Simulation summary

[PW6B95-D3(BJ)//ωB97X-D3(BJ)] ligand redistribution InF3(g) + SiH2Cl2(g) → InHF2(g) + SiHCl2F(g) (remark: not checked against measurements): reaction enthalpy ΔHr (298 K) = -128.5 kJ/mol
[ωB97M-V//ωB97X-D3(BJ)] gas-phase Zr(N(CH3)2)4 + HCl → Zr(N(CH3)2)3Cl + HN(CH3)2 (remark: this method missed its lab check on transition metals' reaction enthalpies): reaction enthalpy ΔHr (298 K) = -119.8 kJ/mol, Gibbs free energy of reaction at 100 °C and 1 bar = -126.6 kJ/mol, Gibbs free energy of reaction at 200 °C and 1 bar = -129.0 kJ/mol, Gibbs free energy of reaction at 300 °C and 1 bar = -131.4 kJ/mol, Gibbs free energy of reaction at 400 °C and 1 bar = -133.7 kJ/mol
[PBE0-D3(BJ)//ωB97X-D3(BJ)] ligand redistribution InF3(g) + SnCl4(g) → InClF2(g) + SnCl3F(g) (remark: not checked against measurements): reaction enthalpy ΔHr (298 K) = -28.9 kJ/mol
[PW6B95-D3(BJ)//ωB97X-D3(BJ)] oxidative addition reaction Pt(CH2CHCH2)2 + SiH4 → PtH(CH2CHCH2)2(SiH3) in the gas phase (remark: the same calculation in ωB97M-V missed its lab check on transition metals' reaction enthalpies): reaction enthalpy ΔHr (298 K) = -3.0 kJ/mol
[PW6B95-D3(BJ)//ωB97X-D3(BJ)] reaction of SiF2(OH)2 with H2O to form SiF(OH)3 and HF in the gas phase: reaction enthalpy ΔHr (298 K) = 38.2 kJ/mol
[r²SCAN-D4//ωB97X-D3(BJ)] gas-phase protolysis Cu(iPr-amd) + HN(CH3)2 → Cu(N(CH3)2) + HiPr-amd, HiPr-amd: N,N'-diisopropylacetamidine, iPr-amd: N,N'-diisopropylacetamidinate (remark: the same calculation in ωB97M-V missed its lab check on transition metals' reaction enthalpies): reaction enthalpy ΔHr (298 K) = 68.4 kJ/mol
[ωB97M-V//ωB97X-D3(BJ)] gas-phase abstraction WH2Cp2 + F → WHCp2 + HF (remark: this method missed its lab check on transition metals' reaction enthalpies; strong spin-orbit coupling is left out): reaction enthalpy ΔHr (298 K) = -257.8 kJ/mol, Gibbs free energy of reaction at 100 °C and 1 bar = -267.1 kJ/mol, Gibbs free energy of reaction at 200 °C and 1 bar = -269.3 kJ/mol, Gibbs free energy of reaction at 300 °C and 1 bar = -271.5 kJ/mol, Gibbs free energy of reaction at 400 °C and 1 bar = -273.6 kJ/mol
[PBE0-D3(BJ)//ωB97X-D3(BJ)] gas-phase oxidative addition MoHCp(CO)2 + N2H4 → MoH(NH2)2Cp(CO)2 (remark: the same calculation in ωB97M-V missed its lab check on transition metals' reaction enthalpies): reaction enthalpy ΔHr (298 K) = -139.3 kJ/mol
[r²SCAN-D4//ωB97X-D3(BJ)] ligand redistribution Mo(CH2CHCH2)4(g) + AlH3(g) → MoH(CH2CHCH2)3(g) + AlH2(CH2CHCH2)(g) (remark: not checked against measurements): reaction enthalpy ΔHr (298 K) = 1.6 kJ/mol
[ωB97M-V//ωB97X-D3(BJ)] gas-phase reaction of WO2Cl2 with CH3C(O)OH giving WO2(CH3C(O)O)Cl and HCl (remark: this method missed its lab check on transition metals' reaction enthalpies): reaction enthalpy ΔHr (298 K) = -4.4 kJ/mol, Gibbs free energy of reaction at 100 °C and 1 bar = 6.4 kJ/mol, Gibbs free energy of reaction at 200 °C and 1 bar = 9.7 kJ/mol, Gibbs free energy of reaction at 300 °C and 1 bar = 12.9 kJ/mol, Gibbs free energy of reaction at 400 °C and 1 bar = 16.0 kJ/mol
[PW6B95-D3(BJ)//ωB97X-D3(BJ)] oxidative addition reaction RuCl2(CO)2 + CH3OH → RuH(CH3O)Cl2(CO)2 in the gas phase (remark: the same calculation in ωB97M-V missed its lab check on transition metals' reaction enthalpies): reaction enthalpy ΔHr (298 K) = 97.9 kJ/mol
[PW6B95-D3(BJ)//ωB97X-D3(BJ)] ligand redistribution HfI4(g) + SiH2Cl2(g) → HfHI3(g) + SiHCl2I(g) (remark: not checked against measurements): reaction enthalpy ΔHr (298 K) = 118.4 kJ/mol
[r²SCAN-D4//ωB97X-D3(BJ)] the gas-phase protolysis Ga(C2H5)3 + HBr → Ga(C2H5)2Br + C2H6: reaction enthalpy ΔHr (298 K) = -174.4 kJ/mol
[r²SCAN-D4//ωB97X-D3(BJ)] reaction of WO2Cl2 with SiH2Cl2 to form WO2(SiHCl2)Cl and HCl in the gas phase (remark: not checked against measurements): reaction enthalpy ΔHr (298 K) = 128.8 kJ/mol
[RPBE//PBE0-D3(BJ)] gas-phase reaction CH3CH2N(CH3)CH3 → CH3CH2NCH3 + CH3 (remark: not checked against measurements): heat of reaction, ΔH, at 298 K = 270.7 kJ/mol
[PW6B95-D3(BJ)//ωB97X-D3(BJ)] gas-phase abstraction step [Cu(dmap)2] + CH3 → [Cu(CH3N(CH3)CH2C(CH3)O)(dmap)] + CH4, dmap: 1-dimethylamino-2-propoxide (remark: the same calculation in ωB97M-V missed its lab check on transition metals' reaction enthalpies): reaction enthalpy ΔHr (298 K) = -165.0 kJ/mol
[ωB97M-V//ωB97X-D3(BJ)] ligand redistribution NbF5(g) + SiCl(CH3)3(g) → NbClF4(g) + SiF(CH3)3(g) (remark: not checked against measurements): reaction enthalpy ΔHr (298 K) = -8.2 kJ/mol, Gibbs free energy of reaction at 100 °C and 1 bar = -11.5 kJ/mol, Gibbs free energy of reaction at 200 °C and 1 bar = -12.3 kJ/mol, Gibbs free energy of reaction at 300 °C and 1 bar = -13.0 kJ/mol, Gibbs free energy of reaction at 400 °C and 1 bar = -13.7 kJ/mol
[PBE0-D3(BJ)//ωB97X-D3(BJ)] gas-phase protolysis SiH3N(CH3)2 + (CH3)3CNH2 → SiH2(N(CH3)2)(NHC(CH3)3) + H2: reaction enthalpy ΔHr (298 K) = -56.2 kJ/mol
[CCSD(T)//PBE0-D3(BJ)] gas-phase reaction CH3CH2N(CH3)CH3 → HN(CH3)2 + C2H4 (remark: not checked against measurements): heat of reaction, ΔH, at 298 K = 85.6 kJ/mol
[CCSD(T)//ωB97X-D3(BJ)] reaction of SiCl(CH3)(OCH3)2 with CH3OH to form SiCl(OCH3)3 and CH4 in the gas phase: reaction enthalpy ΔHr (298 K) = -112.8 kJ/mol
[PW6B95-D3(BJ)//ωB97X-D3(BJ)] ligand redistribution ScHBr2(g) + SiH4(g) → ScH2Br(g) + SiH3Br(g) (remark: not checked against measurements): reaction enthalpy ΔHr (298 K) = 147.0 kJ/mol
[PBE0-D3(BJ)//ωB97X-D3(BJ)] reaction of WCl6 with H2O2 to form W(OOH)Cl5 and HCl in the gas phase (remark: the same calculation in ωB97M-V missed its lab check on transition metals' reaction enthalpies): reaction enthalpy ΔHr (298 K) = -25.4 kJ/mol
[PW6B95-D3(BJ)//ωB97X-D3(BJ)] gas-phase protolysis TaH3Cp2 + HBr → TaH3CpBr + CpH (remark: the same calculation in ωB97M-V missed its lab check on transition metals' reaction enthalpies): reaction enthalpy ΔHr (298 K) = 75.2 kJ/mol
[PW6B95-D3(BJ)//ωB97X-D3(BJ)] the gas-phase ligand exchange TaHF4 + AlH3 → TaH2F3 + AlH2F (remark: not checked against measurements): reaction enthalpy ΔHr (298 K) = -2.8 kJ/mol